methyl-terminated amorphous SiO$_{2}$ with residual OH (2.8 Si-CH$_{3}$ and 1.4 OH per nm²), a model of SiOCH, reaction EtOH → OEt* + H* (by O-H scission, opening one of the surface's Si-O bonds; EtOH = ethanol), cell footprint 1.45 nm²; r2SCAN+rVV10 (remark: one patch of a glass that a learned potential made; the slab may have a lower form); net Bader charge of the reacting Si atom at the TS 3.35 e; net Bader charge of the reacting H atom at the TS 0.64 e